Simulation summary

Crystal & Symmetry & Method & Formation energy [eV/atom] \\
\hline
BaRuGeO$_{6}$ & P312 & DFT (PBEsol) & -1.70 \\